Task: estimate the r²SCAN result for an O atom (bonded to 2 In and 2 Zn at 2.02 to 2.19 Å) in low-density a-InGaZnO4 (ρ = 5.53 g/cm³) (no defects, quench #7) (remark: such values missed their lab check; a learned potential made the glass).
Answer: ¹⁷O NMR quadrupolar coupling parameter C_Q 1.45 MHz and asymmetry parameter η of the electric field gradient tensor 0.32